When La₂SF₄ [P4₂/mnm, no. 136] is calculated with DFT (r2SCAN), the formation enthalpy is -4.05 eV atom⁻¹.
When SrCu₄Ga₆ [P6̄m2, no. 187] is calculated with DFT (r2SCAN), the formation enthalpy is -0.22 eV atom⁻¹.
When Na₂GaCrF₈ [Cmmm, no. 65] is calculated with r2SCAN+U, the formation enthalpy is -3.00 eV atom⁻¹.
When Ca₂CrO₄(IO₃)₂·H₂O [P2₁/c, no. 14] is calculated with DFT (r2SCAN), the formation enthalpy is -1.57 eV atom⁻¹.